Calculated properties

[Ba(C10H12N2O8)(H2O)2]²⁻ anion in water, roughly dodecahedral, singlet, ligand bound by 2 amine N and 4 carboxyl O; ligand, in any protonation state: ethylenediaminetetraacetate
functional: ωB97M-V/SMD//B3LYP-D4 with no outer waters
minimum WBI of the Ba–O bonds to the ligand's carboxyl donor atoms: 0.04
max WBI(Ba–O_carboxyl): 0.06
smallest Wiberg bond order among the Ba–OH2 bonds: 0.03
highest WBI among the Ba–H2O bonds: 0.04

polar Pca2_1 Hf0.5Zr0.5O2(111) slab between the (0001) faces of two ruthenium electrodes shorted together, 6 cation planes thick, ordered alloy, hcp Ru strained to fit the film, abrupt single-domain model, polarization counted from cubic fluorite, with Ta in place of the metal of the electrode's first plane at its top interface, at the bottom electrode
functional: TASK on r2SCAN+rVV10 geometries
remark: the same calculation in r2SCAN+rVV10 missed its lab check; an electrode reconstructed; includes any change in the interface's bonding
ΔφBn on switching P from pointing toward the electrode to pointing away from it: -0.30 eV

OH-saturated 4H-SiC(0001), each outermost Si carrying one OH, ordered monolayer of the aminosilane C15H35NSi (O-H* + R-SiMe2(NMe2) → O-SiMe2R* + HNMe2, R = undecyl)
functional: optB88-vdW on rev-vdW-DF2 geometries
remark: this kind of calculation missed its lab check; on the hexagonally stacked one of this polytype's two terraces; at one density or more, the reference surface relaxed to a lower form
SAM packing density with the lowest energy per adsorbate (2.04 vs 2.44 vs 3.05): 2.04 molecules/nm²

β-Si3N4(0001) functionalized with NH2 at 6.0/nm² and NH at 6.0/nm², band of the scissor of NH2 bonded to Si (7 modes per cell) at the reacting site before the step N-H* + HfI4 → N-HfI3* + HI, 1.5 nm² per periodic cell
functional: GGA-PBEsol
remark: such values missed their lab check in r2SCAN+rVV10
harmonic vibrational frequency (intensity-weighted average): 1449 1/cm

gaseous SnCl3(hfac), name: trichloro(hexafluoroacetylacetonato)tin
functional: binary-encounter-Bethe (BEB) theory on G0W0 levels//ωB97X-D3(BJ)
remark: not checked against measurements
electron energy at the peak of the ionisation cross section: 90 eV

substitutionally C-doped InAlP2 (P-4m2, 1.56% of P sites, 3.4×10²⁰ cm⁻³), periodically doped ordered alloy, neutral impurities, r2SCAN cell parameters from before doping, excluding SOC
functional: TASK on r2SCAN geometries
remark: not checked against measurements
energy of the conduction-band valley on the Γ→Z line at 0.21 of its length relative to the CB minimum, undoped host: 0.113 eV
doping-induced change in the energy of the conduction valley at 0.21 of the way along Γ→Z relative to the CBM: -0.015 eV
R electron valley energy relative to the conduction band bottom in the undoped host: 0.117 eV
change in the R-point conduction valley energy measured from the band edge due to doping: -0.018 eV

aluminum nitride AlN, strontium dopant on an aluminum site, charge 0, spin 1/2, about Cs symmetry, nucleus: Al with 4 N at 1.85 to 1.90 Å, 1.9 Å from the atom with the most spin, mean of 2 alike
functional: DD-PBE0 on HSE06 geometries
spin density integrated over the atom's Voronoi cell: -0.005 electrons

hydroxylated monoclinic HfO2(001), with 7.6 bridging OH per nm², surface Hf atom (bonded to 6 O, and to O of the adsorbate; 1.1 Å below the adsorbate-free surface's top heavy atom) beside the adsorbed product of the step O-HfCl3* + H2O → O-HfCl2(OH)* + HCl (earlier: HfCl4 binds at O-H and loses Cl as HCl), coverage 0.95 per nm²
functional: HSE06 ΔSCF on r2SCAN+rVV10 geometries
remark: its lab check passed, but had no case like this; its calibration, in a metal, may not carry over; the product may have lower forms; less sure for a transition metal in a compound
binding energy Eb of the hafnium 4f7/2 level with respect to the vacuum level of the surface without adsorbates (calibrated to one measured line): 21.67 eV

interstitial H in amorphous InGaZnO4, mean over 9 sites with 2 In around the site
functional: HSE
remark: a learned potential made the glass; not checked against measurements; in r2SCAN it would probably ionise first at some sites
smallest activation energy for an elementary H jump between metal cations, charge state -1: 0.84 eV

amorphous In-Ga-Zn oxide (In:Ga:Zn = 2:1:2), Zn atom (bonded to 4 O; 2.61 Å from the defect) at an O vacancy (charge 0; the missing O was bonded to 1 In, 1 Ga and 1 Zn; nearest metals Ga at 1.7 Å, Zn at 1.8 Å, Zn at 2.6 Å, In at 2.9 Å and Ga at 3.7 Å)
functional: r²SCAN
remark: not checked against measurements; a learned potential made the glass; with the core hole its sign may differ
initial-state Zn 1s core-level binding energy shift relative to the Zn average in the defect-free film: 0.46 eV
initial-state Zn 1s core-level binding energy shift relative to the same atom in the defect-free structure: -0.27 eV

single V atom adsorbed on Rh(100)
functional: RPBE
remark: the same calculation in r2SCAN+rVV10 missed its lab check on barriers
hopping barrier along the easiest diffusion direction: 0.843 eV
exchange diffusion barrier with a surface atom: 0.747 eV

Ta-Al compound TaAl3 [I4/mmm, No. 139], D0_22, constant P = 4 GPa, tension ∥ [100], other stress components relaxed, stress and strain relative to the hydrostatically compressed cell
functional: r²SCAN
remark: past the first instability in r2SCAN
shortest Ta–Al bond length at peak stress among bonds present in the unstrained crystal: 2.75 Å
d_max(Ta–Al) at peak stress over pairs that are neighbors at zero strain: 3.04 Å
minimum Al–Al distance at maximum stress among atoms that are neighbors in the unstrained crystal: 2.77 Å
longest Al–Al bond length at peak stress (bonds as defined in the unstrained crystal): 3.02 Å

H adatom on the Ru(0001) surface with an initial H areal density of 11.8 nm⁻², slab cell with a surface area of 1.02 nm²
functional: rev-vdW-DF2
d_min(H–Ru), adsorbate H to surface Ru: 1.87 Å

gas-phase ion-pair formation e⁻ + As(NEt2)2(OH) → As(NEt2)(OH)⁻ + NEt2⁺ (rearranged) + e⁻
functional: B2GP-PLYP-D3(BJ)//ωB97X-D3(BJ)
remark: not checked against measurements
0 K thermochemical threshold energy: 6.76 eV

single Pd atom adsorbed at the B step edge (triangular microfacet) of Hf(0001)
functional: RPBE
remark: the same calculation in r2SCAN+rVV10 missed its lab check on metal adatoms; the program warned about an electronic state
atomic adsorption energy at the ascending step edge, relative to the free atom (negative if bound): -4.715 eV

ordered Hf0.5Zr0.5O2 [Pc, No. 7], tantalum–carbon defect pair (Ta_Hf–C_O), ferroelectric orthorhombic phase with alternating (001) planes of Hf and Zr, q = -3, at the O site neighboring 2 Hf at 2.13–2.25 Å and 2 Zr at 2.13–2.26 Å
functional: r²SCAN
remark: such values missed their lab check
initial-state O 1s core-level binding-energy shift relative to the perfect crystal (single atom 2.2 Å from the defect center, lower value of the 2 inequivalent sites at that distance): -0.40 eV
initial-state ΔEB(O 1s) w.r.t. perfect crystal (one atom at r = 2.2 Å from defect center, higher-valued of 2 site types at this r): -0.08 eV
O 1s BE shift vs. the defect-free crystal in the initial-state approximation (single atom 2.7 Å from the defect centre, 3rd highest in value of 3 environments at this distance): -0.87 eV
initial-state O 1s core-level shift (ΔBE) from pristine bulk for one atom in the shell 2.7 Å from the defect center, ranked 2nd of the shell's 3 site classes by decreasing value: -0.57 eV
initial-state O 1s ΔBE referenced to the defect-free host (1 atom, distance to defect center 2.7 Å, algebraic maximum over 3 nonequivalent sites at that distance): -0.31 eV
initial-state O 1s core-level shift ΔEB with respect to the perfect crystal for the atom at 3.0 Å from the defect centre: -0.22 eV

GaN(10-10) slab whose top Ga atoms each carry one NH2 and whose top N atoms each carry one H, recoil ejection of Ga(NH2) from the surface, one run with Ga(NH2) recoiling as a unit at an initial 12.65 eV along the outward normal, bound to the surface by 3 Ga–N bonds, its Ga starting 2.47 Å below the uppermost atom, 0.99 nm² supercell at 0 K
functional: r2SCAN molecular dynamics
remark: may be off, as the trajectory didn't conserve energy well
outward z-displacement of Ga(NH2) at time 144.14 fs: 3.50 Å
outward z-displacement of Ga(NH2) at time 202.39 fs: 4.00 Å
outward z-displacement of Ga(NH2) at time 263.3 fs: 4.50 Å

H2PO4⁻-mediated Si–N bond breaking in the SiH(OH)2-NHSiH3 cluster model of silicon nitride in water, plus 3 explicit H2O, etchant conc. 1 M, proceeding associatively
functional: PBE0-D3(BJ)/SMD//B3LYP-D4
remark: this method missed its lab check; no saddle was found, so a constrained structure stands in for it; in ωB97M-V/SMD it lies below a neighboring minimum, so is no barrier from that side
Gibbs energy at 25 °C of the second transition state, where the silicon–nitrogen bond breaks, referenced to infinitely separated reactants: 0.0 kJ/mol

hexagonal La2O3 [P-3m1], Y on La's site next to a vacancy of O, charge +1, spin 1/2, on the O site with 6 La at a mean 2.73 Å, about Cs symmetry, nucleus: La with 7 O at 2.35 to 2.75 Å, 3.82 Å from the atom with the most spin
functional: HSE
spin density integrated over the atom's Voronoi cell: 0.001 electrons

(101)-oriented alpha-cristobalite SiO2 with 4.9 Q3 Si-OH surface sites per nm², band of the O-H stretch of weakly hydrogen-bonded OH bonded to Si (one mode per cell) at the reacting site before the step O-Ru(C5H5)* + H2O + H2O → O-Ru(OH)* + CpH + H2O (earlier: RuCp2 binds at O-H and loses Cp as CpH), 1.6 nm² per periodic cell
functional: rev-vdW-DF2
remark: not checked against measurements
surface-normal component of the infrared intensity per cell: 9.6 km/mol

CH2C(CH2)N* dissociation to CH2CN* and CH2* on Ni–Si-terminated NiSi(111) with an adlayer of 2.6 Ni atoms nm⁻², slab cell with a surface area of 1.16 nm²
functional: harmonic transition-state theory on RPBE//rev-vdW-DF2
remark: the barrier may be too low, as DFT didn't follow the whole path
log10 k_fwd (s⁻¹) at 200 °C: -0.8
log10 k_fwd (s⁻¹) at 300 °C: 1.8
log10 k_fwd (s⁻¹) at 400 °C: 3.6
300 °C reverse rate constant per site at unit coverages, log10(k/s⁻¹): 3.4

Si3H8 adsorbed at 9.7 CO nm⁻² precoverage on the Si-terminated tetragonal MoSi2(112) surface, slab cell with a surface area of 1.24 nm²
functional: rev-vdW-DF2
remark: the surface itself rearranges; the layer rearranges into a lower form than its reference; the layer has a lower arrangement that the search missed; may include a further rebuilding of the surface
d_min(H–Si), adsorbate H to surface Si: 1.76 Å
longest Si-H bond length in the adsorbate: 1.60 Å
intra-adsorbate Si–Si bond length: 2.35 Å

C interstitial near the 4H-SiC(11-20)/nitrided SiO2 interface, 0.9 Å into the 4H-SiC from interface 2, bonded to 1 O at charge +2, bonded to 1 N + 3 Si at charge -2
functional: HSE
remark: one site in one model
total spin magnetic moment (q = 0): 0.00 Bohr magnetons
distance from the C atom to its nearest bonded neighbor, N, in the 0 charge state: 1.258 Å
atomic charge of C in the intrinsic atomic orbital basis, charge state 0: -0.34 e

free-standing single-layer hexagonal BN, one impact of a neutral 25 eV Ar atom, normal incidence on a 0 K slab, aimed 0.1 Å off the highest B, the path missing an B at the top by 0.10 Å and an N at the top by 1.38 Å, z measured downward from the host's highest atom, negative above it
functional: r2SCAN molecular dynamics
remark: one trajectory, not a mean
projectile depth after 1.2 fs: -3.47 Å
projectile depth after 7.1 fs: -2.82 Å
projectile depth after 13 fs: -2.18 Å
projectile depth after 19.1 fs: -1.56 Å
projectile depth after 24.4 fs: -1.16 Å
projectile depth after 32.8 fs: -0.90 Å

ordered Ga0.125Al0.875N [Cm, No. 8], manganese dopant on a gallium site, alloy with ordered site occupancies
functional: r2SCAN with HSE06 band edges
remark: this method missed its lab check
highest stable charge state: 2 e
lowest stable net charge: -1 e

gas-phase silylation Ti(CH3)2Cp2 + Si2H6 → Ti(SiH3)(CH3)Cp2 + SiH3CH3
functional: PBE0-D3(BJ)//ωB97X-D3(BJ)
remark: not checked against measurements; part of the path wasn't followed, so the barrier may be higher
Δ‡H at 298 K (singlet PES, referenced to separated reactants): 178.5 kJ/mol

dissociation of Ru(cyclo[C(CH2CH2)CHCHCHCH])* into Ru* and cyclo[C(CH2CH2)CHCHCHCH]* on the Al/Ru-terminated RuAl(110) surface
functional: harmonic transition-state theory on optB88-vdW//rev-vdW-DF2
remark: the same calculation in rev-vdW-DF2 missed its lab check on barriers; the saddle has no imaginary mode on a rigid slab; a much lower path may exist; DFT didn't follow the whole path
log10 k_fwd (s⁻¹) at 200 °C: -0.8
log10 k_fwd (s⁻¹) at 300 °C: 1.7
log10 k_fwd (s⁻¹) at 400 °C: 3.5
300 °C reverse rate constant per site at unit coverages, log10(k/s⁻¹): 7.7

hydroxylated α-Al2O3(0001), with 15.3 bridging OH per nm², C atom (in a molecule with no bond to the surface; bonded to 2 H and 2 C; one of 2 alike) of intact adsorbed 3-hexyne, coverage 0.73 per nm²
functional: HSE06 ΔSCF on r2SCAN+rVV10 geometries
binding energy Eb of the carbon 1s level with respect to the vacuum level of the surface without adsorbates (calibrated to one measured line): 290.25 eV

the reaction H2O* → OH* + H* on Si-terminated PtSi(011) (axes b < a < c) precovered with 15.8 Si per nm², 1.58 nm² cell
functional: r2SCAN+rVV10//rev-vdW-DF2
remark: the same calculation in rev-vdW-DF2 missed its lab check on clean surfaces' barriers; the surface itself rearranges; the search may have missed a lower arrangement of the layer
transition-state energy relative to the adsorbed reactant: 0.06 eV
transition-state energy relative to the gas-phase reactant: -0.24 eV
ΔEa,app (covered − clean), with gas-phase reference states: 0.16 eV

hydrogen-passivated Si0.5Ge0.5(100)-2×1 surface with a single H bonded to every dimer atom, etch step (*Ge)(*Si)GeF2 + HF(g) → (*Si)GeF3 + *GeH (HF breaking the Ge-Ge back bond; once the site has reacted with 1 HF), Ge with initial-state bonds to F at 1.75 and 1.77 Å, to Si at 2.39 Å and to Ge at 2.43 Å, 2.43 Å bond cleaving, in a 1.22 nm² cell
functional: r2SCAN+rVV10
remark: this method missed its lab check on barriers; one random arrangement of the alloy
Ea (from the adsorbed state): 1.92 eV
barrier height relative to the separated reactants: 1.44 eV
backward barrier: 1.51 eV

2×1-reconstructed clean Si(001), reaction InCl3(g) → InCl2* + Cl* (dissociative adsorption; the two halves go to neighbouring atoms of two dimers in one row) at whichever two nearby dimer atoms give the lowest path (bare Si and bare Si), in-plane supercell area 2.36 nm²
functional: RPBE//r2SCAN+rVV10
remark: r2SCAN+rVV10 missed its lab check on barriers; a barrierless path may exist; a higher saddle may lie on the way; a lower path may exist; a state with two lone dangling bonds may have a lower, spin-polarized form; other bonds change too; the saddle covers only a later part of the step; the saddle may be that of another motion
transition state energy with respect to the isolated reactants: -2.36 eV
Ea,overall (largest energy increase from any state to a later one): 0.00 eV

amorphous In-Ga-Zn oxide (In:Ga:Zn = 2:1:3), Zn atom (neighbours O at 1.93, 1.93, 1.95 and 2.07 Å; nearest metal Zn at 2.71 Å; 2.78 Å from the defect) at interstitial H (charge +1; as a hydroxyl; nearest metals In at 2.7 Å, In at 2.8 Å, Zn at 2.8 Å, Zn at 2.8 Å and Ga at 3.1 Å)
functional: HSE06 ΔSCF on r2SCAN geometries
remark: not checked against measurements; a learned potential made the glass; includes a lasting rearrangement of the glass; without the cell's charged background, about 0.2 eV higher per unit of positive charge
core-electron binding energy shift ΔCEBE of Zn 2p from the Zn mean in the defect-free film: 0.06 eV